HSE gives Zn2Ga2S5 [C2] a calculated least direct gap of 3.34 eV and a calculated band gap with spin-orbit coupling of 3.33 eV.
r²SCAN predicts that the (001) surface of LaBiAl2O6 [Cmc21] has a surface energy of 1.37 J/m2.
r2SCAN+rVV10 gives Bi<sub>4</sub>Sb<sub>3</sub>Br<sub>21</sub> [R-3, rhombohedral] a density of 4.93 g/cm³, an energy above competing phases of 11 meV/atom and a cohesive energy of 2.52 eV/atom.
r²SCAN predicts that the (001) surface of ScTiNiSi<sub>2</sub> [Pmmn, orthorhombic] (no spin) has a work function of 2.64 eV.
r2SCAN+U predicts that MgFe<sub>5</sub>O<sub>9</sub> [P-1, triclinic] has a bulk modulus of 196 GPa.
r²SCAN gives In<sub>2</sub>W<sub>2</sub>O<sub>7</sub> [Pbam, orthorhombic] a volume of 15.2 Å³/atom.
r2SCAN+rVV10 predicts that La<sub>3</sub>Ga<sub>2</sub>Se<sub>7</sub> [P2<sub>1</sub>, monoclinic] has a bulk modulus of 52 GPa.
r²SCAN gives Na7Ir8O24 [R3] a bulk modulus of 81 GPa.
r²SCAN predicts that GaTaN<sub>2</sub> [R3m, rhombohedral] has a shear modulus of 118 GPa and a Young's modulus of 306 GPa.
r2SCAN, from the Fermi surface gives YCo<sub>2</sub>Si<sub>2</sub> [I4/mmm, tetragonal] a mean plasma frequency of 4.07 eV.
r2SCAN+rVV10 predicts that Na3SrBiO5 [C2/m] has a magnetic moment of 0.00 μB/atom.
r²SCAN predicts that the (301) surface of FeIrAl<sub>2</sub> [I4/mmm, tetragonal] has a work function of 4.56 eV.
r²SCAN predicts that B2 ScAl has a mean energy of a set of vacancies of 0.92 eV.
r²SCAN predicts that Rb3Y18Sn4Se17 [C2/m] has a formation energy of -1.82 eV/atom.
r²SCAN gives the (001) surface of CaCu<sub>2</sub>SiS<sub>4</sub> [I-42m, tetragonal] an ionization potential of 5.46 eV.
r²SCAN gives Cd<sub>2</sub>Zn<sub>4</sub>(NH<sub>2</sub>)<sub>3</sub>F<sub>9</sub> [Pmn2<sub>1</sub>, orthorhombic] a hole self-trapping energy of 1.10 eV and a depth of the self-trapped hole's level of 2.52 eV.
r²SCAN gives VRh<sub>3</sub> [Pm-3m, cubic] a density of 11.11 g/cm³, an energy above competing phases of 9 meV/atom, a cohesive energy of 5.66 eV/atom and a states at Fermi level of 0.52 per eV per atom.
HSE gives K3NaZn12O14 [Pm] a calculated band gap of 2.39 eV.
r²SCAN predicts that AgAu<sub>6</sub>Sc<sub>7</sub>O<sub>14</sub> [R-3, rhombohedral] has a volume of 13.8 Å³/atom.
RPBE gives the (111) surface of cubic TiAl<sub>3</sub> an adsorption energy of O by RPBE of -1.42 eV.
r2SCAN+rVV10 gives Nb<sub>2</sub>Mo<sub>2</sub>O<sub>11</sub> [Imm2, orthorhombic] a density of 4.70 g/cm³, an energy above competing phases of 32 meV/atom and a cohesive energy of 6.24 eV/atom.
r2SCAN+rVV10 predicts that CsSnGeSiP<sub>3</sub> [C2/m, monoclinic] has a volume of 27.2 Å³/atom.
r2SCAN+U predicts that Sc2VO5 [P1] has a bulk modulus of 183 GPa.
GGA-PBEsol predicts that the (001) surface of MgB2C2 [Cmce] has a work function of 3.75 eV.